DFT results

Compound & Symmetry & System & Method & Remark & Boron-11 hyperfine tensor eigenvalue closest to zero [MHz] & Middle ¹¹B hyperfine tensor eigenvalue (ordered by magnitude) [MHz] & ¹¹B principal hyperfine component Azz (largest in magnitude) [MHz] & Core-polarization correction to the ¹¹B Fermi-contact hyperfine coupling [MHz] \\
\hline
h-BN & P63/mmc & C on B's site next to C on B's site, at the measured lattice, charge +1, spin 1/2, about C2v symmetry, nucleus: B with 3 N at 1.43 to 1.46 Å, 2.46 Å from the atom with the most spin & HSE06 hybrid DFT & in a test radical the isotropic part was over 25% off the all-electron value & -2.65 & -2.91 & -4.91 & 0.52 \\